When an ordered Ba0.5Ca1.5Ge(110) slab (space group Pmc2_1) (film thickness 13.0 Å) is calculated with HSE12+SOC (remark: doubtful: it includes the strain energy of another functional's geometry), the γ_surf is 0.64 J/m2.

We ran MACE-MPA-0 (machine-learned potential) on a cadmium(II) oxide(10-10) slab (space group P6_3/mmc) (film thickness 10.0 Å) and found that its γ_surf is 0.63 J/m2. As measured, CdO (Fm-3m) has a mean surface energy of 0.5 J/m² (rough surface enthalpy from heat of dissolution of powder, heat of solution calorimetry).

We ran r²SCAN on a CuSbSe(100) slab (space group Pmn2_1) (film thickness 7.7 Å) and found that its γ_surf is 0.35 J/m2.

When an YScPt(10-10) slab (space group P-62m) (film thickness 12.2 Å) is calculated with r²SCAN+SOC (remark: doubtful: it includes the strain energy of another functional's geometry), the γ_surf is 1.33 J/m2.

When a Rh6NiAl5(010) slab (space group Cmmm) (film thickness 18.8 Å) is calculated with LDA (remark: doubtful: it includes the strain energy of another functional's geometry), the γ_surf is 2.50 J/m2.

When the (100) surface of MnFe7 (space group I4/mmm) (7.9 Å film) is calculated with HISS (remark: doubtful: it includes the strain energy of another functional's geometry), the γ_surf is 1.93 J/m2.

When a Zr4Co(010) slab (space group Ibam) (film thickness 6.3 Å) is calculated with PET-OMat-S (machine-learned potential), the γ_surf is 1.31 J/m2.

When the (111) surface of MnIr3 (space group Pm-3m) (6.5 Å film) is calculated with r²SCAN, the γ_surf is 2.29 J/m2.

When the (10-10) surface of LaRhGa (space group P-62m) (6.1 Å film) is calculated with PET-MAD-S 1.6 (machine-learned potential), the γ_surf is 1.12 J/m2.

When the (010) surface of TaMoN (space group Cm) (7.3 Å film) is calculated with LDA (remark: doubtful: it includes the strain energy of another functional's geometry), the γ_surf is 3.14 J/m2.

We ran r²SCAN+rVV10 on the (110) surface of OsSi2 (space group Cmce) (9.5 Å film) and found that its γ_surf is 1.94 J/m2.

When the (110) surface of PtNiZn3 (space group C2/c) (8.2 Å film) is calculated with r²SCAN, the γ_surf is 1.49 J/m2.

We ran optB88-vdW on a Ru5Pt4(100) slab (space group I4/mmm) (film thickness 8.1 Å) (remark: doubtful: it includes the strain energy of another functional's geometry) and found that its γ_surf is 2.88 J/m2.

We ran r²SCAN on an Al2GeSe(110) slab (space group I-42d) (film thickness 6.1 Å) and found that its γ_surf is 0.79 J/m2.

When a HfTi2Sb(001) slab (space group Cmcm) (film thickness 7.8 Å) is calculated with PET-MAD-S 1.6 (machine-learned potential), the γ_surf is 1.88 J/m2.

We ran GGA-PBEsol on the (100) surface of Cu5Al2Si (space group I4/mmm) (9.4 Å film) and found that its γ_surf is 1.47 J/m2.

We ran GGA-PBEsol on a Hf4MoPd3(110) slab (space group P4/mmm) (film thickness 11.5 Å) and found that its γ_surf is 1.92 J/m2.

When a Hf4SnC2Se(11-20) slab (space group P-6m2) (film thickness 8.4 Å) is calculated with HSE (remark: doubtful: it includes the strain energy of another functional's geometry), the γ_surf is 2.17 J/m2.

When the (110) surface of CoPtSi (space group F-43m) (9.6 Å film) is calculated with r²SCAN (remark: doubtful: it includes the strain energy of another functional's geometry), the γ_surf is 2.07 J/m2.

We ran BLYP on a Pd8Si2P(110) slab (space group C2/m) (film thickness 3.9 Å) (remark: doubtful: it includes the strain energy of another functional's geometry) and found that its γ_surf is 0.91 J/m2.

When a CuInSn(100) slab (space group P4/nmm) (film thickness 4.5 Å) is calculated with MACE-MPA-0 (machine-learned potential), the γ_surf is 0.50 J/m2.

When a PbSnS2(010) slab (space group C2/m) (film thickness 10.3 Å) is calculated with r²SCAN, the γ_surf is 0.37 J/m2.

We ran GGA-PBEsol on a Pt5Ni4(001) slab (space group C2/m) (film thickness 7.6 Å) and found that its γ_surf is 2.32 J/m2.

We ran HSE12+SOC on a HfZrMoZn(110) slab (space group P4mm) (film thickness 9.5 Å) (remark: doubtful: it includes the strain energy of another functional's geometry) and found that its γ_surf is 2.11 J/m2.